First-principles data

1. trigonal tantalum tungsten molybdenum nitride (Ta2WMoN4) (space group P3m1, trigonal), neutral antisite tungsten on the tantalum sublattice (W(Ta)) (site 2 of 2), 32-atom cell: optB86b-vdW (remark: doubtful: the cells may differ in a second way, such as a distortion that only some of them made, so their differences needn't come from the stated change) DOS within ~0.4 eV of E_F 0.296 states/eV per atom
2. In5AlP6 (space group Pmm2): PBE0 calculated largest energy gap near the Fermi level 2.397 eV, calculated electronic gap between occupied and empty levels 2.397 eV